Computed values

## ZrS2 (P21/c), +0.8% biaxial strain in the (010) plane
GFN1-xTB (tight binding) results
hole effective mass (harmonic mean over directions): 0.755 m_0
strain-induced change in total energy: 0.669 meV atom⁻¹
avg. in-plane stress (+ = tension): 0.644 GPa

## Rb3Au3Sb2 (R-3m), -2.25% uniaxial strain along [0001], other dimensions held
PBE results
hole effective mass (harmonic mean over directions): 0.464 m_0
strain-induced change in total energy: 2.300 meV atom⁻¹
uniaxial stress (tension positive): -0.942 GPa

## lithium metaniobate (LiNbO3) (No. 12)
SCAN results
hole effective mass (harmonic mean over directions): 1.493 m_0

## InZn2LiTe4 (No. 121), at 0.5 GPa
PBE results
hole effective mass (harmonic mean over directions): 0.265 m_0

## anti-CdCl2-type Cs2O (R-3m), at 2 GPa
PBEsol results
hole effective mass (harmonic mean over directions): 1.340 m_0

## disodium peroxide (NaO) (No. 189)
r2SCAN results
hole effective mass (harmonic mean over directions): 2.674 m_0

## BiSbSe2Te (No. 160)
r2SCAN+rVV10 results
hole effective mass (harmonic mean over directions): 0.411 m_0

## CsSbI4 (No. 65)
r2SCAN results
remark: doubtful
hole effective mass (harmonic mean over directions): 1.307 m_0

## AlGa2ScO6 (No. 8), -1.5% biaxial strain in the (100) plane
LAK results
remark: doubtful
hole effective mass (harmonic mean over directions): 2.423 m_0

## Rb6AuCuO2 (P-6m2)
PBE+D3(BJ) results
remark: doubtful
hole effective mass (harmonic mean over directions): 4.032 m_0

## HfSn2GeN4 (No. 8), +2.25% uniaxial strain along [100]
PBE results
hole effective mass (harmonic mean over directions): 0.598 m_0
strain-induced change in total energy: 3.335 meV atom⁻¹
uniaxial stress (tension positive): 3.117 GPa

## NiMgF4 (No. 65)
PBE+U results
hole effective mass (harmonic mean over directions): 4.787 m_0
Voigt–Reuss–Hill shear modulus: 39.59 GPa
Hill-averaged Young's modulus: 104.6 GPa
largest local magnetic moment (spin contribution): 1.816 Bohr magnetons
isotropic Poisson ratio (VRH): 0.321
polycrystalline longitudinal sound velocity: 6.313 km s⁻¹

## ordered Mg0.25Zn0.75S0.75Te0.25 (No. 156)
LAK results
hole effective mass (harmonic mean over directions): 0.342 m_0

## elemental sulfur (S) (No. 154)
PBEsol+D3 results
hole effective mass (harmonic mean over directions): 0.621 m_0

## SnHfLaNaO6 (No. 216)
LAK results
remark: doubtful
hole effective mass (harmonic mean over directions): 1.422 m_0

## NiMgKO6I (No. 149), +3.6% biaxial strain in the (0001) plane, other dimensions held
mBJ results
remark: doubtful
hole effective mass (harmonic mean over directions): 5.210 m_0